{"compound": "aluminum-doped 4H-SiC with a doping concentration of 10^19.4 cm⁻³, annealed at 1200 °C after growth at 1800 °C, an anion share of 1 and a hydrogen pressure of 10^−1 bar", "method": "HSE06 defect energies in mass action", "remark": "hydrogen from H2 or its compound with the anion, whichever gives it the lower chemical potential", "log10 of the holes per cm³": 18.21, "log10 of the compensating charge per cm³": 15.34, "supersaturation [eV]": -0.304}
{"compound": "GaP grown at 850 °C (anion share 0.7) with Be at a doping level of 10^17.9 cm⁻³", "method": "Our DFT code (r2SCAN)", "log10 of the holes per cm³": 17.82, "log10 of the compensating charge per cm³": 12.57, "supersaturation [eV]": -0.754}
{"compound": "zinc-doped GaAs with a dopant concentration of 10^19.65 cm⁻³, annealed at 400 °C after growth at 900 °C, an anion share of 0.5 and a hydrogen partial pressure of 10^−1 bar", "method": "HSE (33% exact exchange) defect energies in mass action", "log10 of the holes per cm³": 19.65, "log10 of the compensating charge per cm³": 16.05, "log10 of the solubility per cm³": 20.09, "supersaturation [eV]": -0.221}
{"compound": "SnS, doped with 10^20.02 cm⁻³ Na, grown at 600 °C with anion share 0.9", "method": "HSE (33% exact exchange) defect energies in mass action", "log10 of the holes per cm³": 20.02, "supersaturation [eV]": -0.00948}
{"compound": "Si:B (N_B = 10^20.07 cm⁻³, T_growth = 1100 °C)", "method": "Our DFT code (r2SCAN)", "log10 of the holes per cm³": 20.07, "acceptor level [eV]": 0.0274, "supersaturation [eV]": 0.0321}
{"compound": "lithium-doped SnSe with a dopant concentration of 10^20.1 cm⁻³, annealed at 275 °C after growth at 400 °C, an anion share of 1 and a hydrogen partial pressure of 10^−2.5 bar", "method": "VASP (PBEsol with hybrid band edges)", "log10 of the holes per cm³": 20.07, "log10 of the compensating charge per cm³": 18.16, "log10 of the solubility per cm³": 19.45, "supersaturation [eV]": 0.201}
{"compound": "BP grown at 975 °C (anion share 0.5) with Be at a doping level of 10^19 cm⁻³", "method": "Our DFT code (r2SCAN)", "log10 of the holes per cm³": 18.85, "supersaturation [eV]": 0.0793}
{"compound": "niobium-doped WS2 with a dopant concentration of 10^20.5 cm⁻³, annealed at 775 °C after growth at 850 °C, an anion share of 0.6 and a hydrogen partial pressure of 10^−3 bar", "method": "Our DFT code (r2SCAN)", "remark": "hydrogen from H2 or its compound with the anion, whichever gives it the lower chemical potential", "log10 of the holes per cm³": 20.50, "log10 of the solubility per cm³": 20.57, "supersaturation [eV]": -0.0457}
{"compound": "MoS2 grown at 480 °C (anion share 0) with Nb at a doping level of 10^18.3 cm⁻³", "method": "Our DFT code (r2SCAN)", "log10 of the holes per cm³": 17.86, "acceptor level [eV]": 0.0980, "supersaturation [eV]": -0.296}
{"compound": "4H-SiC crystal grown in hydrogen (10^0 bar, 1200 °C, anion share 1) with Ga incorporated at 10^17 cm⁻³", "method": "VASP (PBEsol with hybrid band edges)", "remark": "hydrogen from H2 or its compound with the anion, whichever gives it the lower chemical potential", "log10 of the holes per cm³": 14.42, "acceptor level [eV]": 0.454, "supersaturation [eV]": -0.0796}
{"compound": "Ge:Ga (N_Ga = 10^20.35 cm⁻³, T_growth = 450 °C)", "method": "VASP (PBEsol with hybrid band edges)", "log10 of the holes per cm³": 20.35}
{"compound": "ZnTe, doped with 10^17.45 cm⁻³ As, grown at 530 °C with anion share 0.47", "method": "VASP (PBEsol with hybrid band edges)", "log10 of the holes per cm³": 17.36, "acceptor level [eV]": 0.0495, "log10 of the compensating charge per cm³": 12.91, "supersaturation [eV]": -0.124}
{"compound": "silicon containing 10^19.75 gallium atoms per cm³, grown in a 10^−1 bar hydrogen atmosphere at 1200 °C and then heat-treated at 300 °C", "method": "Our DFT code (r2SCAN)", "log10 of the holes per cm³": 19.75, "supersaturation [eV]": -0.378}
{"compound": "WSe2 grown at 1100 °C (anion share 0) with Nb at a doping level of 10^20.6 cm⁻³", "method": "Our DFT code (r2SCAN)", "log10 of the holes per cm³": 20.60, "acceptor level [eV]": 0.0823, "supersaturation [eV]": -0.265}
{"compound": "GaAs grown at 800 °C (anion share 0.05) with Mg at a doping level of 10^16.5 cm⁻³", "method": "VASP (PBEsol)", "log10 of the holes per cm³": 17.18, "log10 of the compensating charge per cm³": 12.37, "log10 of the solubility per cm³": 19.35, "supersaturation [eV]": -0.747}
{"compound": "ZnTe grown at 1000 °C (anion share 0.2) with P at a doping level of 10^16.5 cm⁻³", "method": "Our DFT code (r2SCAN)", "log10 of the holes per cm³": 18.08, "log10 of the compensating charge per cm³": 12.93, "log10 of the solubility per cm³": 20.45, "supersaturation [eV]": -1.60}
{"compound": "beryllium-doped GaAs with a dopant concentration of 10^17 cm⁻³, annealed at 550 °C after growth at 650 °C, an anion share of 0.8 and a hydrogen partial pressure of 10^−1 bar", "method": "VASP (PBEsol with hybrid band edges)", "log10 of the holes per cm³": 16.98, "acceptor level [eV]": 0.0202, "supersaturation [eV]": -1.03}
{"compound": "CdTe, doped with 10^20.5 cm⁻³ Cu, grown at 900 °C with anion share 0.9", "method": "VASP (PBEsol with hybrid band edges)", "log10 of the holes per cm³": 17.75, "acceptor level [eV]": 0.143, "log10 of the solubility per cm³": 19.72, "supersaturation [eV]": 0.131}
{"compound": "GaP incorporating 25% GaAs and 10^17.25 beryllium atoms per cm³, grown at 800 °C with anion share 0.4 under a hydrogen pressure of 10^−1 bar and subsequently heat-treated at 475 °C", "method": "VASP (PBEsol with hybrid band edges)", "log10 of the holes per cm³": 17.22, "log10 of the solubility per cm³": 19.76, "supersaturation [eV]": -0.899}
{"compound": "GaSe, doped with 10^18.65 cm⁻³ P and 10^16 cm⁻³ O, grown at 400 °C with anion share 1", "method": "HSE06 defect energies in mass-action equilibrium", "log10 of the holes per cm³": 16.25, "log10 of the compensating charge per cm³": 12.71}
{"compound": "ZnTe grown at 600 °C (anion share 0.98) with Cu at a doping level of 10^16.9 cm⁻³", "method": "VASP (PBEsol with hybrid band edges)", "log10 of the holes per cm³": 16.72, "log10 of the compensating charge per cm³": 12.31, "supersaturation [eV]": -0.650}